Simulation summary

r2SCAN+rVV10 gives the tetragonal ZnAs2(100) surface in #98 a surface energy γ of 0.81 J/m².
r2SCAN+rVV10 gives tetragonal CuHg2BSe4 in #121 a degree of elongation of the equilibrium particle shape of 1, an equilibrium crystal shape (ECS) flatness of 1.12, a Wulff area ratio A_{hkl}/A_total for the dominant form of 80 %, a ⟨γ⟩_Wulff of 0.32 J/m², a formation energy at a particle size of 5 nm of -0.100 eV atom⁻¹ and a degree of sphericity of the equilibrium crystal habit of 0.90.
r2SCAN+rVV10 predicts that the (100) surface of monoclinic Sc2(SeO3)(SeO4)(TeO3) in #14 has an IP of 7.46 eV.
DFT (PBEsol) predicts that the dilute limit of Si doping in rhombohedral Ta2VC2 in #166 has an enthalpy of solution of Si substituting for C of 1.96 eV, a solution energy of Si on the C site at saturation of 3.17 eV and a ΔV per Si-for-C substitution of 9.4 Å^3.
r2SCAN+rVV10 predicts that orthorhombic CsLuHgTe3 in #63 has a crystal density of 6.88 g/cm3, a signed distance to the hull of all other phases (positive above) of -19 meV per atom and an energy of cohesion of 3.40 eV atom⁻¹.
r2SCAN+U predicts that orthorhombic Co2FeO4 in #74 has a bulk modulus of 186 GPa.
r2SCAN+rVV10 gives Tb3MgIn2 in P-3m1 a volume per atom of 26.2 Å^3/atom.
hybrid DFT (HSE06) gives orthorhombic AlO in #58 a calculated direct band gap of 3.15 eV.
DFT (r2SCAN) predicts that Gd3N2Se in P-3m1 has a formation energy per atom of -1.84 eV atom⁻¹.
r2SCAN+rVV10 gives the monoclinic GeVTe6(201) surface in #12 a surface energy γ of 0.23 J/m².
DFT (r2SCAN) predicts that CaY2S2F4 in I4/mmm has a volume per atom of 15.3 Å^3/atom.
DFT (r2SCAN) predicts that the dilute limit of Zn doping in rhombohedral Fe2Ir3 in #166 has a Zn solution energy E_sol of -0.38 eV, an enthalpy of dissolution per Zn atom at saturation of 0.16 eV and a misfit volume of Zn of 1.1 Å^3.
r2SCAN+U gives double perovskite La2FeCrO6 in #14 a crystal density of 6.66 g/cm3 and a signed distance to the hull of all other phases (positive above) of 4 meV per atom.
r2SCAN+rVV10 gives the cubic La3PtI3(310) surface in #214 a workfunction of 2.93 eV.
r2SCAN+U predicts that rhombohedral CrMo31O48 in #146 has a maximum on-site magnetic moment of 2.45 μB, a Js of 0.00 T and a FM stabilisation energy against the most favourable competing order of -200 meV per magnetic atom.
r2SCAN+rVV10 predicts that the inverse spinel Zn2SnO4(101) surface in #74 has an IP of 5.14 eV. As measured, Zn2SnO4 (Fd-3m) has an ionisation energy of 7.94 eV.
the study of a defect (r2SCAN+rVV10, against HSE06's band edges) gives interstitial Zn in Bi4Te3Se3 in R3m a ΔHf of the defect at EF = E_VBM + Eg/2 in its most favorable growth limit of 0.45 eV and an energy to form the interstitial from its elemental reservoir at a mid-gap Fermi level of -0.47 eV.
r2SCAN+U with 3 eV on V predicts that the tetragonal Ba2VO4(001) surface in #139 (on: anion, u: V 3) has an energy of adsorption Ead of H bound to an anion of -0.54 eV.
r2SCAN+rVV10 predicts that monoclinic RhAl15Bi8As8 in #5 has a volume per atom of 26.6 Å^3/atom.
DFT (r2SCAN) predicts that ScZr2N3 in P63mc has a ⟨γ⟩_Wulff of 2.172 J/m², a Wulff area ratio A_{hkl}/A_total for the dominant form of 45 %, an equilibrium crystal shape (ECS) flatness of 1, a degree of elongation of the equilibrium particle shape of 1.32, a degree of sphericity of the equilibrium crystal habit of 0.93 and a formation energy at a particle size of 5 nm of -1.844 eV atom⁻¹.
r2SCANh gives orthorhombic Ba2YInSe5 in #36 a magnetization M of 0.00 μB per atom.
r2SCAN+rVV10 gives Bi2Sn3Te6 in R-3m a crystal density of 6.97 g/cm3, a signed distance to the hull of all other phases (positive above) of 0 meV per atom and an energy of cohesion of 3.02 eV atom⁻¹.
r2SCAN+rVV10 gives cubic N2O4 in #204 a crystal density of 1.50 g/cm3, a signed distance to the hull of all other phases (positive above) of 41 meV per atom and an energy of cohesion of 3.69 eV atom⁻¹. Experimentally, N2O4 (solid, Im-3) has a density of 1.979 g/cm³ (78 K).
DFT (r2SCAN) predicts that K2Mg2Si2O7 in P-31m has a bulk modulus of 122 GPa.